DFT results

Within r2SCAN with HSE06 band edges, the Li vacancy in Li4GeO4 in Cmcm (site 8g at 0.15 0.27 0.25, in the growth that favours it most) (remark: further charges may be stable) is found to have an E_form at the VBM (q = 0) of 1.52 eV and an E_form at the VBM (q = -1) of 3.04 eV. Within r2SCAN with HSE06 band edges, a Mg dopant on a Na site in Rb2NaHoF6 in I4/m (in the growth that favours it most) (remark: further charges may be stable) is found to have an E_form at the VBM (q = +1) of -7.09 eV, an E_form at the VBM (q = 0) of 1.01 eV and an E_form at the VBM (q = -1) of 10.83 eV. Within r2SCAN with HSE06 band edges, a H interstitial defect in GaAlO3 in R32 (in the growth that favours it most) is found to have an E_form at the VBM (q = +1) of -1.72 eV and an E_form at the VBM (q = -1) of 8.52 eV. The O vacancy in huntite-type HoAl3(BO3)4 (site 18f at 0.03 0.22 0.19, in the growth that favours it most) was studied in r2SCAN with HSE06 band edges (remark: further charges may be stable), where its E_form at the VBM (q = +2) equals -5.57 eV, its E_form at the VBM (q = +1) equals -0.67 eV and its E_form at the VBM (q = 0) equals 2.57 eV.